Computed values

Task: estimate the r²SCAN result for YbBi2O4Cl in P4/mmm (at 300 K).
Answer: lattice thermal conductivity 7.2 W/(m K), isotopically pure lattice thermal conductivity 7.2 W/(m K), lattice thermal conductivity in 100 nm grains 5.3 W/(m K), lattice thermal diffusivity 3.3 mm²/s, isochoric heat capacity 2.15 MJ/(m³ K) and heat capacity weighted anharmonic linewidth percent of frequency 2.5